{"formula": "alpha-SnO", "case": "H–H complex (H_i–H_i)", "xc": "r²SCAN", "ε(+2/0) − E_v [eV]": -0.27}
{"formula": "monoclinic HfO2", "case": "vacancy–F complex (VHf–FO)", "xc": "HSE", "remark": "the host may rearrange around F_O–v_Hf(+2); a lower state of F_O–v_Hf(+2) may be missing; the host may rearrange around F_O–v_Hf(+1)", "ε(+2/+1) − E_v [eV]": 0.55, "E_c − ε(+2/+1) [eV]": 5.14}
{"formula": "tetragonal YNbO4", "sg": "I4_1/a, tetragonal", "case": "O self-interstitial (O_i)", "xc": "r²SCAN with HSE06 band edges", "ε(+2/+1) − E_v [eV]": 0.82, "E_c − ε(+2/+1) [eV]": 4.63, "ε(+1/0) − E_v [eV]": 0.95, "E_c − ε(+1/0) [eV]": 4.51, "ε(0/-2) − E_v [eV]": 2.55, "E_c − ε(0/-2) [eV]": 2.91}
{"formula": "AgCoO2", "sg": "P6_3/mmc, hexagonal", "case": "Co self-interstitial (Co_i)", "xc": "r²SCAN with HSE06 band edges", "ε(+1/0) − E_v [eV]": 1.30, "E_c − ε(+1/0) [eV]": 1.46}